Calculated properties

Calculations on Fm-3m MgO(100) on C2/m Ga2O3(100) with r2SCAN+rVV10 yield a work of separation of 2.13 J/m², a shortest distance across of 2.03 Å and an interface dipole of -1.29 eV.

Calculations on the PdP2O6 (010) [Pmna]/BaSnO3 (100) [Pm-3m] interface with r2SCAN+rVV10 yield a shortest distance across of 2.15 Å.

With r2SCAN+rVV10, we obtain for the KI (100) [Fm-3m]/HfO2 (001) [Pbca] interface a work of separation of 0.483 J/m², a shortest distance across of 2.67 Å and an interface dipole of -1.34 eV.

With r2SCAN+rVV10, we obtain for P4/mmm NbRu(110) on P63/mmc Na3As(0001) (remark: this method failed a lab check: work of separation) a work of separation of 1.22 J/m².

With r2SCAN+rVV10, we obtain for the HfRu (110) [Pm-3m]/Ag2SiO3 (010) [P212121] interface (remark: this method failed a lab check: work of separation) a work of separation of 3.03 J/m².

With r2SCAN, we obtain for Sn3Ge (P-4m2, No. 115) a density of 5.55 g/cm³, an energy above competing phases of 40 meV/atom, a cohesive energy of 3.38 eV/atom and a states at Fermi level of 0.04 per eV per atom.

With r2SCAN, we obtain for MnSi/a-ZrO2 (remark: a learned potential made the glass) a work function of the parted electrode of 4.64 eV and a unrelaxed work of separation of 1.33 J/m².

Calculations on MnNi12Sb3 (P4/mmm, No. 123) with r2SCAN yield a density of 9.53 g/cm³, an energy above competing phases of 28 meV/atom, a cohesive energy of 4.29 eV/atom and a states at Fermi level of 0.60 per eV per atom.

Calculations on the In (101)–CeO2 (110) interface with r2SCAN+rVV10 with HSE06 band edges yield an electron barrier of 0.882 eV.

With r2SCAN+rVV10 with HSE06 band edges, we obtain for a Si3Ge (112) [P-4m2] [diamond structure (110)]/LaAlO3 (110) [Pm-3m] stack a valence offset (film less substrate) of 4.69 eV and a conduction offset (film less substrate) of 0.642 eV.

With r2SCAN+rVV10 with HSE06 band edges, we obtain for a Sb2Te3 (0001) [R-3m]/Sr4As2O (101) [I4/mmm] stack a valence offset (film less substrate) of 0.00923 eV and a conduction offset (film less substrate) of -1.53 eV.

Calculations on KBaHg6 (Amm2, No. 38) with r2SCAN yield a shear modulus of 4 GPa and a Young's modulus of 12 GPa.